First-principles data

When the (110) surface plane of CdCN₂ (space group I-42d) (3.4 Å film) is calculated with GGA-PBEsol, the ionization energy is 5.46 eV.

When the (11-20) surface plane of MgCuAs (space group P3m1) (8.2 Å film) is calculated with HSE12s, the ionization energy is 4.33 eV.

When the (0001) surface plane of SrAg₂S₂ (space group P-3m1) (13.8 Å film) is calculated with HLE17, the ionization energy is 5.79 eV.

We ran r²SCAN+rVV10 on the (010) surface plane of wolframite-type NiWO₄ (16.9 Å film) (remark: not the ground state) and found that its ionization energy is 8.05 eV.

When the (010) surface plane of NaHgSe (space group C2/m) (8.0 Å film) is calculated with LDA, the ionization energy is 5.25 eV.

We ran SCAN on the (001) surface of AgSbS2 (space group P2/c) (16.2 Å film) and found that its ionization energy is 5.10 eV.

When the (10-10) surface plane of Zn₃Se₂Te (space group P6₃mc) (7.1 Å film) is calculated with LDA, the ionization energy is 5.39 eV.

When the (10-10) surface plane of PdTl₂F₆ (space group P-3m1) (10.2 Å film) is calculated with HLE16, the ionization energy is 8.62 eV.

When the (010) surface of Hg2Zn2STe3 (space group Cm) (4.3 Å film) is calculated with HSE12, the ionization energy is 6.25 eV.

When a two-dimensional crystal of GeAs₂ (space group Pbam) (1 layer) is calculated with HSE06+D3(BJ), the ionization energy is 5.55 eV.

We ran GGA-PBEsol on the (001) surface plane of K₂MoO₂S₂ (space group C2/c) (4.1 Å film) and found that its ionization energy is 5.73 eV.

We ran r²SCAN on a two-dimensional crystal of TiMo₄S₈Se₂ (remark: doubtful) and found that its ionization energy is 5.92 eV.

We ran r²SCAN on the (001) surface plane of wolframite-type ZnMoO₄ (7.3 Å film) and found that its ionization energy is 7.90 eV.

When the (100) surface plane of Ag₂GaBO₄ (space group I-4) (7.3 Å film) is calculated with HSE03, the ionization energy is 5.94 eV.

When the (10-10) surface plane of SrSn₂Se₃ (space group P-3m1) (14.8 Å film) is calculated with HSEsol, the ionization energy is 4.98 eV.

We ran r²SCAN+rVV10 on the (101) surface of Lu2MoO6 (space group I-42m) (3.9 Å film) and found that its ionization energy is 6.86 eV.

When a two-dimensional crystal of VPt₃S₂Se₆ is calculated with r²SCAN, the ionization energy is 5.50 eV.

We ran r²SCAN+rVV10 on the (001) surface plane of Cu₂ZrSSeTe (space group C2/m) (21.1 Å film) and found that its ionization energy is 4.37 eV.

We ran r²SCAN on a two-dimensional crystal of Pb₈S₄TeSe₃ (remark: doubtful) and found that its ionization energy is 4.48 eV.

When the (110) surface plane of Li₄UO₅ (space group I4/m) (4.7 Å film) is calculated with r²SCAN+SOC, the ionization energy is 5.12 eV.

We ran r²SCAN on S substituting for F in a sheet of UO2F2 (1 in 14) (remark: doubtful: the result may have an error that comes from the set-up or the analysis) and found that its ionization energy is 8.77 eV.

When the (100) surface plane of CaMgGe (space group P4/nmm) (13.1 Å film) is calculated with LDA, the ionization energy is 3.43 eV.

We ran rev-vdW-DF2 on the (11-20) surface plane of LiInSe₂ (space group R-3m) (11.7 Å film) and found that its ionization energy is 5.55 eV.

We ran TASK on the (001) surface plane of Na₂TiO₃ (space group C2/c) (10.0 Å film) and found that its ionization energy is 5.10 eV.